formula	space group	case	method	remark	result
an extra Re atom in amorphous Ir45Ta55	-	relaxed from the largest voids, mean over sites	DFT (r2SCAN)	a learned potential made the glass	Bader charge of Re (at rest) -0.63 e; Bader volume of Re (at rest) 18.0 Å³; magnetic moment of Re (at rest) 0 μB; distance from Re to its nearest atom (at rest) 2.54 Å
MoN	Pnma	Re diffusing by the vacancy mechanism, on the Mo site, paired with a V_Mo, axes b < c < a	DFT (r2SCAN)	-	Bader charge of Re (at the transition state) 1.48 e; magnetic moment of Re (at the transition state) 0.01 μB; relaxation volume (at the transition state) -2.0 Å³; shortest Re-N distance (at the transition state) 2.10 Å; shortest Re-Mo distance (at the transition state) 2.60 Å
CZr	Fm3̄m	Re_Zr center	DFT (r2SCAN)	-	Bader charge of Re 1.34 e; magnetic moment of Re 0 μB; relaxation volume -7.6 Å³; shortest Re-C distance 2.10 Å
Ni2Si	Pnma	Re migration by the vacancy mechanism, on Ni's site, paired with a vacancy of Ni, axes b < a < c	DFT (r2SCAN)	-	Bader charge of Re (at the transition state) -0.73 e; magnetic moment of Re (at the transition state) 0 μB; relaxation volume (at the transition state) 2.4 Å³; shortest Re-Si distance (at the transition state) 2.31 Å; shortest Re-Ni distance (at the transition state) 2.54 Å